r2SCAN run on N4 Si3, primary knock-on nitrogen atom, β-Si3N4 structure, PKA off the threefold axes with 3 Si neighbors, 182-atom supercell, 0 K, recoil direction [0.1 -0.05 -0.05 1], 38° from the direction to a bonded neighbor, impact parameter 1.1 Å with the Si atom 1.4 Å ahead, single trajectory, PKA energy 20.6 eV (remark: not checked against measurements) finished: total formation energy of the relaxed residual defects = 10.96 eV